Computed values

Langmuir–Hinshelwood step cyclo[CCHCH(O)CHCHCH](a) + O(a) → cyclo[CCCH(O)CHCHCH](a) + OH(a) over Mo(321); r2SCAN+rVV10//rev-vdW-DF2 (remark: the same calculation in rev-vdW-DF2 missed its lab check); activation energy Ea (reference: reactants adsorbed separately): 1.22 eV
HfO₂(1̄11) (monoclinic, fluorinated, F coverage 18.3 nm⁻²), surface Hf atom (bonded to 4 F and O, and to 2 N of the adsorbate; 0.1 Å below the adsorbate-free surface's top heavy atom) beside intact adsorbed SiMe2(NMe2)2, adsorption density 0.76 nm⁻²; r2SCAN ΔSCF on r2SCAN+rVV10 geometries (remark: its lab check passed, but had no case like this; the surface is metastable, as it has a lower form; its calibration, in a metal, may not carry over; a bond of the surface opens; less sure for a transition metal in a compound); BE(Hf 4f7/2) relative to E_vac of the surface prior to adsorption (single-line experimental calibration): 24.93 eV
a rearranged form of amorphous SiO2 with F, after adsorbing 5.5 HF per nm², 1.45 nm² cell; r2SCAN+rVV10 (remark: a rebuilt layer, which a real surface needn't reach; one patch of a glass that a learned potential made); initial mean Bader charge on lifted surface Si with 2 bonds to added F: 3.37 e; post-modification mean Bader charge, lifted surface Si bonded to 2 added F: 3.39 e; Si–O bond length before modification, averaged over the intact back bonds of raised surface Si bonded to 2 added F: 1.607 Å; average length of the intact Si–O back bonds after surface modification (lifted surface Si bonded to 2 added F): 1.589 Å
a-TiO₂, reaction Ti-O + H2O → Ti-OH + H-O of one molecule with one Ti-O bond, a single typical 1.92 Å bond between the attacked Ti (bound to 6 O) and the leaving O (bound to 3 Ti, angles to the bond 97° and 155°); PBE0-D3(BJ) on r2SCAN+rVV10 geometries (remark: barely checked against measurements; a learned potential made the glass; other bonds change too; probably about 0.2 eV too low, to judge by coupled cluster on molecules; the search is unsure in glasses with a metal; the attacked bond doesn't fully break; a higher saddle may lie on the way); relative TS energy ΔETS (w.r.t. the gas-phase reactant and guest-free glass): 1.00 eV; barrier height from the molecule's lowest-energy configuration adjacent to the bond: 0.53 eV
free-standing ZrO₂ slab (parent phase: polar orthorhombic Pca21, orientation: (010), cation layers: 6), polarization axis c, lattice free to relax in plane, areas based on the as-cleaved geometry, adsorbate-free; r2SCAN+rVV10 (remark: not checked against measurements; the k-mesh can miss a band edge); electron affinity from the bulk CBM, averaged over both surfaces: 3.38 eV
gaseous SbH2Ph, name: dihydrido(phenyl)antimony; ωB97X-D3(BJ); zero-point vibrational energy (ZPVE): 2.865 eV
bare Ru(0001) surface, dichlorobis(cyclopentadienyl)hafnium adsorbed on a full inhibitor layer of aniline (bound by aniline → C6H6N* + ½ H2; 1.9 per nm²), A = 1.57 nm² per cell; transition-state theory on optB88-vdW//r2SCAN+rVV10 (remark: not checked against measurements; with estimated vibrations); Arrhenius desorption activation energy of the intact molecule at 250 °C: 1.14 eV; decadic logarithm of the molecular desorption rate constant in s⁻¹ at 150 °C: 5.0; decadic logarithm of the molecular desorption rate constant in s⁻¹ at 250 °C: 7.6; decadic logarithm of the molecular desorption rate constant in s⁻¹ at 350 °C: 9.4
vacant O site near the boundary between non-crystalline Al₂O₃ and non-crystalline InGaZnO₄, 6.4 Å into the amorphous InGaZnO4 from interface 1, total charge 0, reaction: the O vacancy + H2 → 2 H on its cations; RPBE (remark: one path at one site in one model; an end point may not be fully relaxed; more than one step, with one saddle converged; the path dips below its end; not checked against measurements); reverse activation energy: 0.55 eV